Simulation summary

[r2SCAN] AlCu2Ti (space group No. 221): formation energy = -0.24 eV per atom
[r2SCAN+rVV10] Al3InP4 (space group No. 115) (remark: doubtful: it includes the strain energy of another functional's geometry): formation energy = -0.62 eV per atom
[SevenNet-0 (machine-learned potential)] Bi2Ba5OSe (space group No. 123): formation energy = -1.58 eV per atom
[RPA@r2SCAN] CuRhSc2 (space group No. 225): formation energy = -0.62 eV per atom